DFT results

tungstenite (tungsten disulfide) in P6_3/mmc, C_W
functional: r2SCAN+rVV10 with HSE06 band edges
remark: such peaks were too low in GaN
free-to-bound emission peak (radiative electron capture, initial q = 0): 0.86 eV

H-terminated Si(001)-(2×1) except at the reaction site, reaction SbH3(g) → SbH2* + H* (dissociative adsorption) at the two atoms of one dimer (bare Si and bare Si), 2.36 nm² surface cell
functional: r2SCAN+rVV10
d(Sb–Si) at the TS (bond formed): 2.78 angstrom
d(H–Si) at the TS (bond formed): 2.34 angstrom
transition-state interatomic distance of the Sb–H bond broken in the reaction: 2.08 angstrom
lower bound on ν‡ (imaginary mode, absolute value): 444 cm⁻¹

isolated neutral Se–Hg diatomic system, collision treated classically, repulsive wall only, lowest state found, as a function of relative translational energy
functional: scalar-relativistic r2SCAN
remark: not checked against measurements
momentum-transfer cross section at 100 eV: 4.94 Å²
momentum-transfer cross section at 300 eV: 3.24 Å²
momentum-transfer cross section at 1000 eV: 1.86 Å²
momentum-transfer cross section at 3000 eV: 1.02 Å²

AlMe2Cl adsorbed on fluorinated wurtzite ZnO(10-10), with 11.9 F per nm², adsorbed without dissociation, 0.75/nm²
functional: rev-vdW-DF2//r2SCAN+rVV10
remark: not checked against measurements; counts from the monomer, though the vapour can be largely dimers; the surface is metastable, as it has a lower form; at best metastable, as a reacted form is lower in r2SCAN+rVV10; a bond of the surface opens
adsorption energy (negative if bound): -1.69 eV